{"compound": "Ta2RuNiSi2", "space_group": "#160", "system": "(11-20) facet, film 10.2 angstroms in thickness", "method": "DFT (r2SCAN)", "E_vac − E_CBM [eV]": 4.33}
{"compound": "Tl5Br4I", "space_group": "#12", "system": "(100) facet, film 6.8 angstroms in thickness", "method": "hybrid DFT (HSE06)", "E_vac − E_CBM [eV]": 2.89}
{"compound": "Pb3CdSSe3", "space_group": "Cm", "system": "(010) surface, 8.4 Å film", "method": "hybrid DFT (HSE06)", "E_vac − E_CBM [eV]": 3.04}
{"compound": "In4AlP2Sb3", "space_group": "#5", "system": "(100) facet, film 19.5 angstroms in thickness", "method": "DFT-PBEsol", "E_vac − E_CBM [eV]": 3.55}